Calculated properties

Crystal & Space group & Case & Method & Remark & Result \\
\hline
Pt6CuSb & #123 & ordered, space group P4/mmm, 67% unlike pairs & vdW-DF3-opt1 & doubtful: it includes the strain energy of another functional's geometry & ΔE relative to the Fm-3m configuration -9.351 meV/atom \\
K3AlF6 & #148 & - & PET-MAD-S 1.6+D3(BJ) (machine-learned potential) & - & softest optical mode frequency at q = 0 (negative if unstable) 43.53 cm^-1 \\
PtNi3S6 & #148 & ordered, space group R-3, 12% unlike pairs & PBEsol & - & E_form -0.38 eV/atom \\
BaSe & #194 & - & HSE06 & - & single-crystal elastic constant C33 87.73 GPa; single-crystal elastic constant C44 21.19 GPa; Poisson's ratio (Voigt–Reuss–Hill average) 0.267; aggregate compressional wave velocity VP 3.574 km/s; transverse elastic wave velocity in the polycrystal 2.016 km/s; Debye temperature derived from elastic moduli 202.2 K \\
Mn3Sn & #194 & at p = 4 GPa & PBEsol & - & V/N 13.0 Å3/atom \\
Ag2SiS3 & #14 & +2% [010] uniaxial strain & r2SCAN & - & maximum distance from Si to its first-shell neighbors 2.182 Å; average strain perpendicular to the loading direction -0.766 % \\
IrHgSe4 & #10 & - & HSE06 & - & density of states N(E) averaged over approximately EF ± 0.2 eV 0.384 states/eV per atom \\
C5N4 & #161 & - & PET-MAD-S 1.6+D3(BJ) (machine-learned potential) & - & V/N 15.9 Å3/atom \\
Fe7Rh3PdNi3 & #99 & - & PBEsol & - & mass density 9.788 g/cm3; average distance from each atom to its closest neighbor 2.521 Å; lattice parameter a 2.586 Å; c 24.91 Å; Rh-site bond length averaged over the 12 nearest neighbours 2.589 Å \\
Hf2Zr2S7Se & #156 & - & HSE06+D3 & - & effective mass of electrons 0.65 m0 \\
Co5Ni7 & #12 & - & TM & - & magnetic moment per atom 1.09 μ_B/atom \\
LaMnSbO6 & P312 & +1% biaxial strain in the (0001) plane & HISS & - & magnetic moment per atom 0.33 μ_B/atom \\
Ti3Mo2Cu & #164 & - & EAM (force field) & - & single-crystal elastic constant C44 50.33 GPa; Poisson's ratio (Voigt–Reuss–Hill average) 0.305; aggregate compressional wave velocity VP 5.667 km/s; transverse elastic wave velocity in the polycrystal 3.004 km/s; Debye temperature derived from elastic moduli 394.9 K \\
CuVF6 & #148 & - & PET-MAD-S 1.6+D3(BJ) (machine-learned potential) & - & single-crystal elastic constant C44 16.14 GPa; Poisson's ratio (Voigt–Reuss–Hill average) 0.306; aggregate compressional wave velocity VP 3.862 km/s; transverse elastic wave velocity in the polycrystal 2.042 km/s; Debye temperature derived from elastic moduli 300.4 K \\
Nb2MoSe4Te2 & P3m1 & - & r2SCAN+rVV10 & - & density of states N(E) averaged over approximately EF ± 0.2 eV 0.756 states/eV per atom \\
HfCr4Al3 & #123 & - & HSE06 & doubtful: it relaxed to a cell whose proportions differ from the given one's by over 8% & magnetic moment per atom 1.57 μ_B/atom \\